Calculated properties

interstitial N in the Rh(100) subsurface (adsorbate density 5.2 N nm⁻² (3/cell), lowest-energy position of the weakest-bound atom for depths from 2.15 to 4.3 Å, remaining adsorbates on the surface) was studied in rev-vdW-DF2, where its perpendicular height of nitrogen measured from the outermost atoms of the clean surface equals -3.67 Å, its distance from the nitrogen atom to its nearest rhodium neighbor equals 2.00 Å, its d(N–N) to the nearest other atom of the adlayer equals 5.99 Å and its atoms-in-molecules (AIM) charge of nitrogen equals -0.83 e.
the transition state for diffusion of N into the Si/Ti-terminated C54-TiSi2(131) surface (axes a < b < c, the most weakly bound atom of an adsorbed layer of 9.5 N atoms/nm² (7 per cell), with the others left on the surface, between its most stable site up to 2.15 Å deep and that 2.15 to 4.3 Å deep) was studied in rev-vdW-DF2 (remark: the layer reconstructs the surface, and other reconstructions may be lower), where its perpendicular height of nitrogen measured from the outermost atoms of the clean surface equals -2.46 Å, its distance from the nitrogen atom to its nearest silicon neighbor equals 1.75 Å, its distance from the nitrogen atom to its nearest titanium neighbor equals 1.94 Å, its d(N–N) to the nearest other atom of the adlayer equals 3.26 Å and its atoms-in-molecules (AIM) charge of nitrogen equals -2.07 e.
Mo(100) with N at the transition state for inward diffusion (weakest-bound atom of a 5.0 atoms/nm² N adlayer (4 per supercell), between its preferred adsorption site and its preferred subsurface site in the top 2.15 Å, others still adsorbed) was studied in rev-vdW-DF2, where its perpendicular height of nitrogen measured from the outermost atoms of the clean surface equals -0.95 Å, its distance from the nitrogen atom to its nearest molybdenum neighbor equals 1.93 Å, its d(N–N) to the nearest other atom of the adlayer equals 3.88 Å and its atoms-in-molecules (AIM) charge of nitrogen equals -1.43 e.
atomic nitrogen adsorbed on the Ni–Si-terminated (010) surface of NiSi (axes b < a < c, the most weakly bound atom of an adsorbed layer of 5.2 N atoms/nm² (3 per cell), with the others left on the surface, most stable site) was studied in rev-vdW-DF2, where its perpendicular height of nitrogen measured from the outermost atoms of the clean surface equals 0.48 Å, its distance from the nitrogen atom to its nearest silicon neighbor equals 1.75 Å, its distance from the nitrogen atom to its nearest nickel neighbor equals 2.07 Å, its d(N–N) to the nearest other atom of the adlayer equals 2.89 Å and its atoms-in-molecules (AIM) charge of nitrogen equals -1.84 e.
Within rev-vdW-DF2, atomic N on the Al/Rh-terminated RhAl(110) surface (the most weakly bound atom of an adsorbed layer of 5.3 N atoms/nm² (4 per cell), with the others left on the surface, most stable site) (remark: metastable, as a structure with two adatoms bonded lies lower) is found to have a perpendicular height of nitrogen measured from the outermost atoms of the clean surface of 1.09 Å, a distance from the nitrogen atom to its nearest aluminum neighbor of 1.84 Å, a distance from the nitrogen atom to its nearest rhodium neighbor of 1.98 Å, a d(N–N) to the nearest other atom of the adlayer of 3.33 Å and an atoms-in-molecules (AIM) charge of nitrogen of -1.59 e.
Within rev-vdW-DF2, an adsorbed N atom on NiAl(100) with Al termination (3 N* per cell, areal density 4.5 nm⁻², weakest-binding N at its minimum-energy site, other N* staying adsorbed) is found to have a perpendicular height of nitrogen measured from the outermost atoms of the clean surface of 0.59 Å, a distance from the nitrogen atom to its nearest aluminum neighbor of 1.98 Å, a distance from the nitrogen atom to its nearest nickel neighbor of 2.17 Å, a d(N–N) to the nearest other atom of the adlayer of 2.88 Å and an atoms-in-molecules (AIM) charge of nitrogen of -2.24 e.
atomic N on the Al/Ru-terminated RuAl(110) surface (the most weakly bound atom of an adsorbed layer of 5.3 N atoms/nm² (4 per cell), with the others left on the surface, most stable site) was studied in rev-vdW-DF2, where its perpendicular height of nitrogen measured from the outermost atoms of the clean surface equals 1.11 Å, its distance from the nitrogen atom to its nearest ruthenium neighbor equals 1.87 Å, its distance from the nitrogen atom to its nearest aluminum neighbor equals 1.91 Å, its d(N–N) to the nearest other atom of the adlayer equals 3.37 Å and its atoms-in-molecules (AIM) charge of nitrogen equals -1.13 e.